* Ag8Cu, thin film exposing the (001) face, approx. thickness: 11 Å, orientation: {311} (parent cubic basis), substitution: Au for outermost Ag: PBEsol DOS within ~0.2 eV of EF 0.278 states/eV per atom
* MgTi2Nb in P4/mmm, (110) surface, 11.7 Å film: LDA DOS within ~0.2 eV of EF 1.396 states/eV per atom
* ordered Ta0.125Nb0.875(100) in I4/mmm, no. 139, film thickness 11.6 Å: WC DOS within ~0.2 eV of EF 1.438 states/eV per atom
* LaTi2Ga4, (100) film, about 14 Å thick (on the ordered crystal's own axes), with Al for the outermost Ga: HISS DOS within ~0.2 eV of EF 0.719 states/eV per atom
* Fe4Ge in I4/m, (110) surface, 4.4 Å film: HSE12s DOS within ~0.2 eV of EF 0.363 states/eV per atom, spin polarization near EF -27.56 %, largest on-site spin moment 3.370 Bohr magnetons
* Mg3ScNi4(110) in P4/mmm, no. 123, film thickness 4.4 Å: r2SCAN+rVV10 DOS within ~0.2 eV of EF 0.732 states/eV per atom
* Sc3FeC4 in Immm, no. 71: HISS DOS within ~0.2 eV of EF 0.141 states/eV per atom, spin polarization near EF -11.50 %, largest on-site spin moment 2.311 Bohr magnetons
* PdPtSb2(10-10) in P-3m1, no. 164, film thickness 3.6 Å: r2SCAN+SOC DOS within ~0.2 eV of EF 0.912 states/eV per atom
* NiCu3 in Pmmn, no. 59: r2SCAN DOS within ~0.2 eV of EF 0.424 states/eV per atom
* AuAg4 in I4/m, (110) surface, 9.1 Å film: r2SCAN DOS within ~0.2 eV of EF 0.299 states/eV per atom
* SrAl(10-10) in P63/mmc, no. 194, film thickness 11.6 Å: LDA DOS within ~0.2 eV of EF 0.941 states/eV per atom
* PtCu3 in Pm-3m: PBEsol DOS within ~0.2 eV of EF 0.494 states/eV per atom